According to r2SCAN+U+rVV10, C6H18N2O10Te2V2 (space group P21/c) has a NN N–H separation of 1.03 Å, a NN H–C separation of 1.09 Å, a NN V–O separation of 1.63 Å, a NN H–O separation of 1.79 Å and a NN O–Te separation of 1.90 Å.